{"formula": "In₀.₁₈₇₅Al₀.₀₆₂₅Ga₀.₇₅As/InAlAs (In content 18.75%) heterostructure, strained to GaAs₀.₈₁₂₅Sb₀.₁₈₇₅ (001)", "xc": "HSE06 + spin-orbit coupling", "Ec(In₀.₁₈₇₅Al₀.₈₁₂₅As) - Ec(In₀.₁₈₇₅Al₀.₀₆₂₅Ga₀.₇₅As) [eV]": 0.491, "Ev(In₀.₁₈₇₅Al₀.₀₆₂₅Ga₀.₇₅As) - Ev(In₀.₁₈₇₅Al₀.₈₁₂₅As) [eV]": 0.426, "theoretical Eg(In₀.₁₈₇₅Al₀.₀₆₂₅Ga₀.₇₅As) [eV]": 1.054, "theoretical Eg(In₀.₁₈₇₅Al₀.₈₁₂₅As) [eV]": 1.971}
{"formula": "InAs0.5P0.5/InP on InAs0.25P0.75(001)", "xc": "HSE06 + spin-orbit coupling", "Ec(InP) - Ec(InAs₀.₅P₀.₅) [eV]": 0.228, "Ev(InAs₀.₅P₀.₅) - Ev(InP) [eV]": 0.242, "theoretical Eg(InAs₀.₅P₀.₅) [eV]": 0.825, "theoretical Eg(InP) [eV]": 1.295}
{"formula": "KNbO₃/KTa₀.₇₅Nb₀.₂₅O₃ heterostructure, strained to KNbO₃ (001)", "xc": "a dielectric-dependent hybrid + spin-orbit coupling", "remark": "this method failed a lab check: barrier for electrons", "Ec(KTa₀.₇₅Nb₀.₂₅O₃) - Ec(KNbO₃) [eV]": 0.397}
{"formula": "Ba₀.₅Sr₀.₅HfO₃/Ba₀.₅Ca₀.₅ZrO₃ heterostructure, strained to Ba₀.₅Pb₀.₅Zr₀.₅Ti₀.₅O₃ (001)", "xc": "a dielectric-dependent hybrid + spin-orbit coupling", "remark": "this method failed a lab check: barrier for electrons", "Ec(Ba₀.₅Ca₀.₅ZrO₃) - Ec(Ba₀.₅Sr₀.₅HfO₃) [eV]": -0.478}